Calculated properties

Compound, Symmetry, Method, Result
monoclinic Ba₄GeBr₄, #12, PET-MAD-S 1.6 (machine-learned potential), Voigt–Reuss–Hill shear modulus 7.43 GPa; Hill Young's modulus EH 19.27 GPa; ν_VRH 0.296; polycrystalline longitudinal elastic wave velocity vl 2.552 km s⁻¹; polycrystalline transverse sound velocity 1.373 km s⁻¹; Debye temperature ΘD from the average sound velocity 129.2 K
tetragonal Cd₂OSe, #122, DFT-r2SCAN, Voigt–Reuss–Hill shear modulus 15.74 GPa; Hill Young's modulus EH 44.14 GPa; elastic constant C11 85.61 GPa; elastic constant C12 69.26 GPa; elastic constant C13 70.41 GPa; elastic constant C33 85.30 GPa
orthorhombic Hg₃ZnSeTe₃, #25, DFT-r2SCAN, Voigt–Reuss–Hill shear modulus 15.58 GPa; Hill Young's modulus EH 41.87 GPa; ν_VRH 0.343; polycrystalline longitudinal elastic wave velocity vl 2.993 km s⁻¹; polycrystalline transverse sound velocity 1.462 km s⁻¹; Debye temperature ΘD from the average sound velocity 153.8 K
tetragonal Zr₂NbSb, #123, PET-OMat-S (machine-learned potential), Voigt–Reuss–Hill shear modulus 47.49 GPa; Hill Young's modulus EH 125.2 GPa; elastic constant C11 175.5 GPa; elastic constant C12 97.47 GPa; elastic constant C13 74.03 GPa; elastic constant C33 192.6 GPa
cubic NaSr₄Ta₃O₁₂, #229, MACE-MPA-0 (machine-learned potential), Voigt–Reuss–Hill shear modulus 75.52 GPa; Hill Young's modulus EH 189.6 GPa; elastic constant C11 257.7 GPa; elastic constant C12 64.58 GPa; elastic constant C44 64.04 GPa; highest Γ-point phonon frequency of the simulation cell 825.3 cm-1
monoclinic CoPt₄Cu₇, #10, MACE-MPA-0 (machine-learned potential), Voigt–Reuss–Hill shear modulus 58.28 GPa; Hill Young's modulus EH 157.3 GPa; highest Γ-point phonon frequency of the simulation cell 211.9 cm-1; excess enthalpy over a mechanical mixture of Cmmm Co₅Cu₇ and Cmmm Pt₅Cu₇ -30.05 meV per atom; ν_VRH 0.349; polycrystalline longitudinal elastic wave velocity vl 4.342 km s⁻¹
tetragonal MgTaNi₂, #123, PET-OMat-S (machine-learned potential), Voigt–Reuss–Hill shear modulus 45.56 GPa; Hill Young's modulus EH 118.9 GPa; elastic constant C11 148.7 GPa; elastic constant C12 107.0 GPa; elastic constant C13 64.26 GPa; elastic constant C33 151.5 GPa
tetragonal Ca₄BiSb₃Se₈F₄, #107, SevenNet-l3i5+D3(BJ) (machine-learned potential), Voigt–Reuss–Hill shear modulus 19.50 GPa; Hill Young's modulus EH 52.63 GPa; highest Γ-point phonon frequency of the simulation cell 328.8 cm-1; excess enthalpy over a mechanical mixture of P4/nmm CaBiSe₂F and P4/nmm CaSbSe₂F 1.529 meV per atom; ν_VRH 0.349; polycrystalline longitudinal elastic wave velocity vl 3.975 km s⁻¹
tetragonal Zr₂MnCu, #123, PET-OMat-S (machine-learned potential), Voigt–Reuss–Hill shear modulus 35.61 GPa; Hill Young's modulus EH 97.64 GPa; elastic constant C11 209.4 GPa; elastic constant C12 81.23 GPa; elastic constant C13 105.2 GPa; elastic constant C33 143.6 GPa
Ca3LaPt2Si2, Pm, PET-OMAD-S (machine-learned potential), Voigt–Reuss–Hill shear modulus 20.66 GPa; Hill Young's modulus EH 55.51 GPa; highest Γ-point phonon frequency of the simulation cell 337.9 cm-1; excess enthalpy over a mechanical mixture of P21/m Ca₂PtSi and P21/m La₂PtSi 1.280 meV per atom; ν_VRH 0.344; polycrystalline longitudinal elastic wave velocity vl 3.770 km s⁻¹
monoclinic SnGeSb₄Te₈, #6, SevenNet-l3i5+D3(BJ) (machine-learned potential), Voigt–Reuss–Hill shear modulus 16.52 GPa; Hill Young's modulus EH 44.30 GPa; ν_VRH 0.341
FeCoPd2P2, P-4m2, MACE-MPA-0 (machine-learned potential), Voigt–Reuss–Hill shear modulus 66.18 GPa; Hill Young's modulus EH 175.8 GPa; elastic constant C11 255.3 GPa; elastic constant C12 135.6 GPa; elastic constant C13 113.5 GPa; elastic constant C33 297.4 GPa
monoclinic Sc₃GaAl₂N₆, #8, PET-MAD-S 1.6 (machine-learned potential), Voigt–Reuss–Hill shear modulus 69.86 GPa; Hill Young's modulus EH 182.5 GPa; ν_VRH 0.306
monoclinic YLu₃Zn₄P₄O₄, #6, MACE-MPA-0+D3(BJ) (machine-learned potential), Voigt–Reuss–Hill shear modulus 55.21 GPa; Hill Young's modulus EH 142.8 GPa; highest Γ-point phonon frequency of the simulation cell 472.9 cm-1; excess enthalpy over a mechanical mixture of R3̄m LuZnPO and R3̄m YZnPO -2.578 meV per atom; ν_VRH 0.293; polycrystalline longitudinal elastic wave velocity vl 5.190 km s⁻¹
tetragonal Cu₄La₃SbO₄S₂Se₂, #107, SevenNet-l3i5+D3(BJ) (machine-learned potential), Voigt–Reuss–Hill shear modulus 38.42 GPa; Hill Young's modulus EH 100.3 GPa; highest Γ-point phonon frequency of the simulation cell 538.2 cm-1; excess enthalpy over a mechanical mixture of P4mm Cu₂Sb₂O₂SSe and P4mm Cu₂La₂O₂SSe -17.02 meV per atom; ν_VRH 0.306; polycrystalline longitudinal elastic wave velocity vl 4.517 km s⁻¹
orthorhombic Ba₂SrO₃, #71, DFT-r2SCAN, Voigt–Reuss–Hill shear modulus 42.31 GPa; Hill Young's modulus EH 107.9 GPa; ν_VRH 0.275; polycrystalline longitudinal elastic wave velocity vl 4.891 km s⁻¹; polycrystalline transverse sound velocity 2.724 km s⁻¹; Debye temperature ΘD from the average sound velocity 333.2 K